Calculated properties

ordered Ge0.8Si0.2 (#160) / r²SCAN / lattice constant a: 3.975 Å / c-axis lattice parameter: 48.67 Å / mass density: 4.766 g/cm³ / mean nearest-neighbour distance: 2.421 Å